crystal; system; theory; remark; D(0 K) [eV]
gas-phase dissociation Cr(CO)5(CNMe)⁺ → Cr(CO)4(CNMe)⁺ + CO; CNMe: methyl isocyanide; ωB97M-V//ωB97X-D3(BJ); "not checked against measurements; far from the other functionals; the double hybrid and the other functionals disagree; a ground state's spin is unsure"; 1.22
gas-phase dissociation TeH(NHtBu)⁻ (in loosely held pieces) → Te(NHtBu)⁻ + H; -; ωB97M-V//ωB97X-D3(BJ); not checked against measurements; 1.46
gas-phase dissociation of the loosely bound Mn(CF₃)(CO)₅⁻ complex into Mn(CF₃)(CO)₄⁻ and CO; -; ωB97M-V//ωB97X-D3(BJ); not checked against measurements; 0.09
the gas-phase dissociation Cr(CO)5(NCMe)⁺ → Cr(CO)4(NCMe)⁺ + CO; NCMe: acetonitrile; ωB97M-V//ωB97X-D3(BJ); "not checked against measurements; far from the other functionals; the double hybrid and the other functionals disagree; a ground state's spin is unsure"; 1.05
gas-phase dissociation GeMe3(NiPr2)⁺ → GeMe3⁺ + NiPr2; -; ωB97M-V//ωB97X-D3(BJ); not checked against measurements; 2.41
gas-phase dissociation Ti(NMe2)(OH)⁺ → Ti(OH) + NMe2⁺ (rearranged); -; ωB97M-V//ωB97X-D3(BJ); "not checked against measurements; a ground state's spin is unsure"; 3.17
gas-phase dissociation SbCl3(SMe2)⁻ → SbCl2(SMe2) + Cl⁻; -; ωB97M-V//ωB97X-D3(BJ); not checked against measurements; 1.52
the gas-phase dissociation MoCl3(NMe2)⁺ → MoCl3 + NMe2⁺ (rearranged); -; ωB97M-V//ωB97X-D3(BJ); not checked against measurements; 0.88
the gas-phase dissociation Mg(NEtMe)2⁺ → Mg(NEtMe) + NEtMe⁺ (rearranged); -; ωB97M-V//ωB97X-D3(BJ); not checked against measurements; 1.29
gas-phase dissociation RuH(hfac)(CO)2⁺ → RuH(hfac)(CO)⁺ + CO; hfac: hexafluoroacetylacetonato; ωB97M-V//ωB97X-D3(BJ); "not checked against measurements; far from the other functionals"; 1.72
gas-phase dissociation Mn(iPr-amd)2⁺ → Mn(iPr-amd)⁺ + iPr-amd; iPr-amd: N,N'-diisopropylacetamidinato; ωB97M-V//ωB97X-D3(BJ); not checked against measurements; 3.78
gas-phase dissociation MnCp(CO)(N2)⁺ → MnCp(N2) + CO⁺; -; ωB97M-V//ωB97X-D3(BJ); "not checked against measurements; a ground state's spin is unsure"; 9.13
gas-phase dissociation SnH3(hmds)⁻ → SnH2(hmds) + H⁻; hmds: bis(trimethylsilyl)amido; ωB97M-V//ωB97X-D3(BJ); not checked against measurements; 2.48
Mn(CF₃)(CO)₅⁺ → Mn(CF₃)(CO)₄⁺ + CO (gas phase); -; ωB97M-V//ωB97X-D3(BJ); "not checked against measurements; far from the other functionals; the double hybrid and the other functionals disagree; a ground state's spin is unsure"; 1.13
gas-phase dissociation MoOCl(NMe2)⁺ → MoOCl + NMe2⁺ (rearranged); -; ωB97M-V//ωB97X-D3(BJ); not checked against measurements; 1.57
the gas-phase dissociation YCl2(NMe2)⁻ → YCl(NMe2) + Cl⁻; -; ωB97M-V//ωB97X-D3(BJ); not checked against measurements; 2.82
gas-phase dissociation Sb(NEtMe)2(OH)⁺ → Sb(NEtMe)(OH) + NEtMe⁺ (rearranged); -; ωB97M-V//ωB97X-D3(BJ); not checked against measurements; 0.43
the gas-phase dissociation SbMe2(NHtBu)⁻ → SbMe(NHtBu) + CH3⁻; -; ωB97M-V//ωB97X-D3(BJ); "not checked against measurements; the ion is at best metastable"; 1.70
gas-phase dissociation VEt3(OH)⁻ → VEt2(OH) + C2H5⁻; -; ωB97M-V//ωB97X-D3(BJ); not checked against measurements; 3.63
the gas-phase dissociation Ge(OH)(iPr-amd)⁻ (rearranged) → Ge(OH) + iPr-amd⁻; iPr-amd: N,N'-diisopropylacetamidinato; ωB97M-V//ωB97X-D3(BJ); "not checked against measurements; the ion is at best metastable; a dipole-bound anion wouldn't show in this basis"; 1.77
gas-phase dissociation BMe2(tBu)⁺ → BMe(tBu)⁺ + CH3; -; ωB97M-V//ωB97X-D3(BJ); not checked against measurements; 1.43
gas-phase dissociation ScH(NMe2)2⁻ → ScH(NMe2)⁻ + NMe2; -; ωB97M-V//ωB97X-D3(BJ); not checked against measurements; 3.45
gas-phase dissociation MoO(NMe2)⁺ → MoO + NMe2⁺ (rearranged); -; ωB97M-V//ωB97X-D3(BJ); not checked against measurements; 2.21
gas-phase dissociation SbH2(OtBu)⁺ → SbH2⁺ + OtBu; -; ωB97M-V//ωB97X-D3(BJ); "not checked against measurements; the ion is at best metastable"; 2.70